Within HSE06, monoclinic Na3SbO4 (trisodium antimonate) [P2/c, monoclinic] is found to have a calculated E_gap of 4.21 eV.
Ho6WO12 [R-3] was studied in HSE06 (remark: 4f levels left out), where its calculated E_gap equals 4.60 eV.
Within HSE06, tetragonal AgMg2AlTe4 [I-4, tetragonal] is found to have a calculated E_gap of 2.47 eV.
tetragonal Mg2SnGeP4 [I-4, tetragonal] was studied in HSE06, where its calculated E_gap equals 2.24 eV.
orthorhombic NaScSnO4 [Pmc2_1, orthorhombic] was studied in HSEsol, where its calculated E_gap equals 4.62 eV.
AgMgInSe3 [Cm] was studied in r2SCAN, where its calculated E_gap equals 0.67 eV.
triclinic SrTi6O13 [P-1, triclinic] was studied in r²SCANh, where its calculated E_gap equals 4.10 eV.
K2Mg5Sn3 [I4/mmm] was studied in r2SCAN, where its calculated E_gap equals 0.00 eV.